Computed values

r2SCAN+rVV10 predicts that one Mo adatom at the A step of Ag(111), the step with a square microfacet (remark: the adatom is metastable, as it's lower once it enters or rearranges the surface) has a shortest distance to an Ag atom at the bottom of the step of 2.84 Å, an AIM atomic charge at the step's foot of 0.45 e and an absolute value of the Hirshfeld magnetic moment at the step's foot of 4.23 μB.